Simulation summary

crystal; space group; case; theory; remark; result
amorphous InGaZnO₄ with a low mass density of 5.53 g cm⁻³; -; "O atom (bonded to 1 Ga and 2 Zn; to 1 Ga and 3 Zn without the defect; 3.49 Å from the defect) at interstitial H (charge -1; as a hydroxyl; nearest metals Ga at 2.2 Å, Zn at 2.4 Å, In at 2.7 Å, Ga at 2.8 Å and Zn at 2.9 Å)"; r²SCAN; "such values missed their lab check; a learned potential made the glass; metals trap two of the electrons, and in HSE06 such forms are almost never as stable as charge +1; includes a lasting rearrangement of the glass; the sign means little, as η is near 1"; "nuclear quadrupole coupling constant C_Q of ¹⁷O 4.53 MHz; asymmetry parameter η of the electric field gradient tensor 0.90"
decomposition of chemisorbed or physisorbed CH₃Cl to surface-bound CH₃ and Cl on Al/Ir-terminated IrAl(110); -; -; RPBE//rev-vdW-DF2; the reactant is unbound in this method, so this means little; forward activation barrier from the adsorbed reactant 0.91 eV
TS of the oxidative addition RhCl(CO)(g) + CH₃OH(g) → RhH(CH₃O)Cl(CO)(g); -; on the triplet surface; ωB97X-D3(BJ); -; "interatomic distance R(O-H) of the cleaving bond 1.49 Å; O–H Mayer BO (bond being broken) 0.30; distance between the Rh and O atoms of the bond being made 2.02 Å; Mayer bond order of the incipient Rh···O bond 0.51; distance between the Rh and H atoms of the bond being made 1.60 Å; Mayer bond order of the incipient Rh···H bond 0.62"
chlorinated monoclinic HfO2(-111), with 2.3 terminal Cl and 6.9 bridging Cl per nm²; -; recoil ejection of Cl from the surface, kick 25° from the outward normal at a random open azimuth to the Cl atom, which has 1 Cl-Hf bond to the surface and is outermost, 1.31 nm² cell at 0 K, one trajectory after a recoil of 6.091 eV; r2SCAN molecular dynamics; the fragment may still share charge with the slab where its flight was stopped; "potential energy change ΔV at 10.93 fs along the trajectory 0.85 eV; potential energy change ΔV at 21.52 fs along the trajectory 1.84 eV; potential energy change ΔV at 35.42 fs along the trajectory 2.72 eV; potential energy change ΔV at 48.72 fs along the trajectory 3.25 eV; potential energy change ΔV at 65.76 fs along the trajectory 3.61 eV; potential energy change ΔV at 83.97 fs along the trajectory 3.70 eV"
diamond cubic Si; Fd-3m; interstitial Rh atom (Rhᵢ), charge 0, spin 1/2, about C2v symmetry, nucleus: Si with 4 Si at 2.36 to 2.39 Å and 1 Rh at 2.73 Å, 2.73 Å from the atom with the most spin, mean of 4 alike; DD-PBE0 on HSE06 geometries; "sensitive to the k-mesh; rough, as it's sensitive to the k-mesh; the isotropic part lacks core polarization"; "isotropic hyperfine interaction with the ²⁹Si nucleus -7.14 MHz; A_dip(²⁹Si) (A∥ = A_iso + 2A_dip) -2.92 MHz"
polar o-HfO₂ with 6.25% of the cations replaced by Dy and 1.56% of the O sites left vacant as compensation; -; no applied stress, one SQS realization with cell contents Hf₃₀Dy₂O₆₃; GGA-PBEsol; not checked against measurements; average high-frequency dielectric constant ε_∞ 5.08
clean Ru(0001); -; reaction Et2S → C2H5S* + C2H5* (Et2S = diethyl sulfide), simulation cell cross-section 1.01 nm²; r2SCAN+rVV10; not checked against measurements; final-state energy with products adsorbed, relative to reactants at infinite separation -3.11 eV
AlMe3 adsorbed on hydroxylated β-Ga2O3(010), with 5.8 terminal OH and 5.8 bridging OH per nm²; -; coverage 0.73 per nm², intact; r2SCAN+rVV10; at best metastable, as a reacted form is lower in r2SCAN+rVV10; "min. d(Al–O), adsorbate Al to surface O 1.91 Å; largest Δr(Al–C) upon adsorption 0.054 Å"